We ran DFT (PBEsol) on Ir2Sr3BaO8 (space group #38) (remark: doubtful: the cell and its end members may not have kept one structure) and found that its ΔE_mix vs. I4/mmm Ba2IrO4 and I4/mmm Sr2IrO4 is 4.426 meV per atom.